Crystal & Space group & Method & Result \\
\hline
silver bismuth tungstate & C2/m & DFT-HSE06 & net spin moment 0.00 μB per atom \\
intermetallic Ta2CrRe & #225 & DFT-r2SCAN & shear elastic modulus 100 GPa; Young's modulus 264 GPa \\